Simulation summary

| compound | space group | system | functional | remark | result |
|---|---|---|---|---|---|
| B2 PdAl | Pm-3m | aluminum-site niobium, 1 in 16 | DFT-LDA | - | average DOS within approximately ±0.4 eV of the Fermi level 0.445 states/eV per atom |
| PtAu$_{15}$ | P-6m2 | gold-site zinc (site 2 of 5), 6.67% Zn | r²SCAN+SOC | - | average DOS within approximately ±0.4 eV of the Fermi level 0.318 states/eV per atom |
| Ti$_{5}$Mo$_{5}$Ge$_{3}$Si$_{3}$ | Cm | neutral titanium-on-molybdenum antisite (4-fold site), 32-atom cell | r2SCAN meta-GGA | - | average DOS within approximately ±0.4 eV of the Fermi level 0.478 states/eV per atom |
| 1T-HfTe2 | P-3m1 | Ni substituting for Hf, 1 in 9 | OFR2 | - | average DOS within approximately ±0.4 eV of the Fermi level 0.328 states/eV per atom |
| Mg$_{5}$Ni | P-62m | magnesium-site calcium (next to 10 Mg and 2 Ni), 1 in 30 | SOGGA | - | average DOS within approximately ±0.4 eV of the Fermi level 0.447 states/eV per atom |
| Ba$_{2}$SrAg$_{6}$ | P6/mmm | silver-site lead, 16.7% Pb | r2SCAN meta-GGA | - | average DOS within approximately ±0.4 eV of the Fermi level 0.549 states/eV per atom |
| WNiAl2 | Fm-3m | Zn substituting for Ni, 1 in 8 | DFT-LDA | - | average DOS within approximately ±0.4 eV of the Fermi level 0.768 states/eV per atom |
| VWS2Se2 | P1 | neutral vanadium vacancy defect (Va_V) (next to 1 S and 5 Se), 24-atom cell | HSE06+D3(BJ) | - | average DOS within approximately ±0.4 eV of the Fermi level 0.253 states/eV per atom |
| In$_{5}$Ga$_{2}$Sb$_{7}$ | F222 | - | GGA-PBEsol | - | average DOS within approximately ±0.4 eV of the Fermi level 0.422 states/eV per atom |
| Zr$_{2}$Si | I4/mcm | - | SCAN+rVV10 | - | average DOS within approximately ±0.4 eV of the Fermi level 0.537 states/eV per atom |
| La$_{2}$Au$_{3}$GaAl$_{4}$ | P-4m2 | - | r²SCAN+SOC | - | average DOS within approximately ±0.4 eV of the Fermi level 0.416 states/eV per atom |
| TaSn$_{2}$SSe$_{5}$ | P3m1 | neutral sulfur-on-selenium antisite (site 5 of 5), 36-atom cell | r²SCAN+D3(BJ) | - | average DOS within approximately ±0.4 eV of the Fermi level 0.238 states/eV per atom |
| CuCr$_{5}$Se$_{8}$ | I-4m2 | chromium-site zinc (4-fold site), 1 in 10 | r2SCAN meta-GGA | - | average DOS within approximately ±0.4 eV of the Fermi level 0.273 states/eV per atom; spin polarization near the Fermi level 69.79 %; total magnetic moment per cell 26.03 μB; maximum site-projected spin moment 3.333 μB |
| ordered Sc$_{2}$S$_{0.5}$Se$_{2.5}$ | C2/m | neutral scandium vacancy (next to 1 S and 5 Se), 30-atom cell | HSEsol | - | average DOS within approximately ±0.4 eV of the Fermi level 0.098 states/eV per atom |
| Cu3Sn | P63/mmc | - | WC | - | average DOS within approximately ±0.4 eV of the Fermi level 0.269 states/eV per atom |
| Y2Ir4CuP3 | P-4m2 | neutral Cu vacancy, 40-atom cell | vdW-DF-cx | - | average DOS within approximately ±0.4 eV of the Fermi level 0.340 states/eV per atom |
| Zn$_{7}$Al | Fm-3m | aluminum-site silicon, 1 in 4 | EV93 | - | average DOS within approximately ±0.4 eV of the Fermi level 0.306 states/eV per atom |
| UO$_{2}$ | Fm-3m | oxygen-site nitrogen, 1 in 16 | PBEsol+U | doubtful: the cells may be in different spin or electronic states, so their differences needn't come from the stated change | average DOS within approximately ±0.4 eV of the Fermi level 0.361 states/eV per atom |
| B2 TiRu | - | ruthenium-site magnesium, 1 in 16 | HSE06 hybrid DFT | - | average DOS within approximately ±0.4 eV of the Fermi level 0.185 states/eV per atom |
| LaScC | Pmmn | neutral nitrogen interstitial defect, 36-atom cell | r2SCAN meta-GGA | - | average DOS within approximately ±0.4 eV of the Fermi level 0.714 states/eV per atom |
| TiNbW2N4 | Pmm2 | - | GGA-PBEsol | - | average DOS within approximately ±0.4 eV of the Fermi level 0.319 states/eV per atom |
| Ta$_{2}$NbV$_{2}$N$_{5}$ | P3m1 | neutral niobium-on-tantalum antisite (site 2 of 2), 40-atom cell | DFT-LDA | - | average DOS within approximately ±0.4 eV of the Fermi level 0.177 states/eV per atom |
| Pt$_{7}$Ni$_{2}$ | P-31m | nickel-site gold, 1 in 6 | r²SCAN+rVV10 | - | average DOS within approximately ±0.4 eV of the Fermi level 0.941 states/eV per atom; spin polarization near the Fermi level -25.49 %; total magnetic moment per cell 11.3 μB; maximum site-projected spin moment 1.244 μB |
| ZrW$_{2}$MoSe$_{5}$S$_{3}$ | Pm | - | GFN1-xTB (tight binding) | doubtful: it relaxed to a cell whose proportions differ from the given one's by over 8% | average DOS within approximately ±0.4 eV of the Fermi level 0.344 states/eV per atom; ΔE$_{mix}$ vs. Pmm2 ZrW$_{2}$MoS$_{8}$ and Pmm2 ZrW$_{2}$MoSe$_{8}$ 5.358 meV/atom |
| TiNb$_{2}$Ge$_{6}$ | C222 | - | HSE03 | - | average DOS within approximately ±0.4 eV of the Fermi level 0.269 states/eV per atom |
| Hf$_{2}$ZrAl | P4/mmm | - | r²SCAN+SOC | - | average DOS within approximately ±0.4 eV of the Fermi level 0.783 states/eV per atom |
| LaCu3O4 | Pm-3n | - | r2SCAN meta-GGA | - | average DOS within approximately ±0.4 eV of the Fermi level 0.405 states/eV per atom |
| Nb2WVS8 | Pmm2 | - | HSE06+D3(BJ) | doubtful: a missing or small moment may come from starting with too little spin, or none | average DOS within approximately ±0.4 eV of the Fermi level 0.434 states/eV per atom |
| Sc$_{2}$HfZn$_{6}$ | P6/mmm | - | vdW-DF3-opt2 | - | average DOS within approximately ±0.4 eV of the Fermi level 0.682 states/eV per atom |
| Co$_{4}$Pt$_{3}$Pd | P4/mmm | platinum-site iridium (site 1 of 2), 16.7% Ir | TM | - | average DOS within approximately ±0.4 eV of the Fermi level 1.069 states/eV per atom; spin polarization near the Fermi level -46.48 %; total magnetic moment per cell 18.03 μB; maximum site-projected spin moment 1.931 μB |
| SrNiSi2 | R-3m | As substituting for Si, 1 in 16 | GGA-PBEsol | - | average DOS within approximately ±0.4 eV of the Fermi level 0.342 states/eV per atom |
| Zr$_{2}$NiSi$_{2}$ | C2/m | - | HSE06 hybrid DFT | - | average DOS within approximately ±0.4 eV of the Fermi level 0.388 states/eV per atom |